Computed values

Task: estimate the r2SCAN result for Zr substituting for Ti at the (113) twin boundary in C54 TiSi2 (substituting on the most open Ti site, one solute atom per 0.72 nm², with a the shortest axis and c the longest) (remark: not checked against measurements).
Answer: E_seg relative to a substitutional site in bulk TiSi₂ (negative if bound) -0.39 eV

Task: estimate the r2SCAN result for Ru substituting for Si at the coincidence interface of C54 TiSi₂(001) with Ti-terminated TiN(111) (interfacial area of 1.38 nm² per solute, 7:19 surface-cell matching, rotated 4.2°, strains of -3.1% and -3.6% applied to TiN, a the shortest and c the longest lattice axis) (remark: not checked against measurements; an idealized interface, with no sites tried inside the TiN; may depend strongly on the coverage; the host has moments that may be an artifact; the interface was relaxed in a higher electronic state; the solute relaxes over 1 Å off that site).
Answer: min E_seg vs. substitutional solute in bulk TiSi₂ (E_seg < 0: segregation favored) -2.18 eV